First-principles data

r²SCAN+rVV10 gives calcium hydride iodide (CaHI) (#129) an average net Bader charge per Ca atom of 1.51 e, an average net Bader charge per H atom of -0.75 e and an average net Bader charge per I atom of -0.76 e.
r²SCAN+rVV10 gives Cr₂USe₆ (#12) a ΔHf of -0.9 eV/atom.
r²SCAN predicts that Rh₂AuIn (#225) has an imaginary part of the interband dielectric function at 3 eV of 11 and an imaginary part of the interband dielectric function at 5 eV of 6.5.
r²SCAN gives Nb4Al3 (P6/mmm) a cell volume per atom of 17 Å^3/atom.
r²SCAN gives Ca₄IrAu (#15) an imaginary part of the interband dielectric function at 0.5 eV of 59, an imaginary part of the interband dielectric function at 0.75 eV of 41, an imaginary part of the interband dielectric function at 1 eV of 31, an imaginary part of the interband dielectric function at 1.25 eV of 25, an imaginary part of the interband dielectric function at 1.5 eV of 19 and an imaginary part of the interband dielectric function at 2 eV of 11.
r²SCAN+rVV10 gives C₇H₇ClCuNO₂ (#14) an electron effective mass perpendicular to the bc plane of 8.1 m_0, an effective electron mass in the b direction of 8.2 m_0 and an electron mass parallel to the c-axis of 15 m_0.
r²SCAN+rVV10 shifted to the HSE06 gap gives CsThBS4 (P21/m) a refractive index approximately perpendicular to (001) at a wavelength of 589 nm of 2.34, a real part of the refractive index for E ∥ b at 589 nm of 2.43 and a refractive index for 589 nm light polarised at an angle of 6° to the a-axis of 2.48.
r²SCAN shifted to the HSE06 gap predicts that La2Zr2O5Se2 (I4/mmm) has a refractive index extrapolated to infinite wavelength of 2.29, an optical permittivity ε_opt of 5.24, a RI at 589 nm of 2.39, a zero-frequency electronic birefringence Δn(0) of 0.020, a birefringence value (Δn) at λ = 589 nm of 0.032 and a Vd of 17.
r²SCAN gives Rh₃PtZn₄ (#166) an imaginary part of the interband dielectric function at 3 eV of 11 and an imaginary part of the interband dielectric function at 5 eV of 4.8.
r²SCAN predicts that V₂Ru₃Pt₃ (#47) has a cell volume per atom of 14 Å^3/atom.
r²SCAN+rVV10 gives Sr₃CaY₃Se₈ (#166) a shear modulus G of 34.6 GPa, a tensile modulus of 85.8 GPa, a Poisson coefficient of 0.24, a calculated density of 4.73 g cm⁻³, an incompressibility K of 54.8 GPa and a universal anisotropy of 0.89.
r²SCAN+U predicts that Ba₂NiFe₁₀Sn₂O₂₂ (#164) has a shear modulus G of 68.4 GPa, a tensile modulus of 178 GPa, a Poisson coefficient of 0.30, a calculated density of 5.63 g cm⁻³, an incompressibility K of 144 GPa and a universal anisotropy of 0.32.
r²SCAN+rVV10 predicts that Cs₃Au₂I₇ (#139) has a hyperbolic bandwidth of 0.89 eV and an absorptive part ε2 of the interband dielectric function averaged from 800 to 2500 nm of 4.1.
r²SCAN predicts that La2SnO2Se3 (Pnma) has an occupation n_5p per Sn atom of 1.6, an occupied Sn 5p band centre relative to the VBM of -3.27 eV, an occupation n_2p per O atom of 4.7, an occupied O 2p band centre relative to the VBM of -2.32 eV, an occupation n_4p per Se atom of 4.5 and an occupied Se 4p band centre relative to the VBM of -1.81 eV.
r²SCAN gives ZrNbW (#74) a real part of the dielectric function at 633 nm of 5.0 and an imaginary relative permittivity (2nk) at 633 nm of 34.
r²SCAN gives V₂Zn₃ (#139) a K0 of 113 GPa.
r²SCAN+U+rVV10 predicts that ordered Cs₁.₅K₀.₅CoCl₄ (#164) has an electron effective mass of 26.00 m_0.
r²SCAN+rVV10 predicts that NaYI₄ (#10) has a distance between the nearest yttrium and iodine atoms of 2.99 Å and a distance between the nearest sodium and iodine atoms of 3.14 Å.
r²SCAN gives HfTa₂Ir₉ (#123) a distance between the nearest tantalum and iridium atoms of 2.72 Å, an Ir–Ir nearest-neighbor distance of 2.74 Å and a distance between the nearest hafnium and iridium atoms of 2.77 Å.
r²SCAN predicts that MgB₂S₄ (#14) has a ⟨V_Bader⟩(Mg) of 6.2 Å³, a ⟨V_Bader⟩(B) of 3.6 Å³ and a ⟨V_Bader⟩(S) of 27.4 Å³.
r²SCAN gives β1-trinickel silicide a ⟨V_Bader⟩(Ni) of 10.3 Å³ and a ⟨V_Bader⟩(Si) of 10.7 Å³.
r²SCAN+rVV10 predicts that K₂(SH)I (#11) has a calculated minimum vertical gap between the valence and conduction bands of 4.11 eV and a calculated band-gap energy (incl. SOC) of 4.03 eV.
r²SCAN+U predicts that Ba₂Eu₂Cu₂Ti₂O₁₁ (#123) has a DOS at the Fermi level of 0.31 per eV per atom.
r²SCAN predicts that LiPt₂CdH (#123) has a DOS at the Fermi level of 0.20 per eV per atom.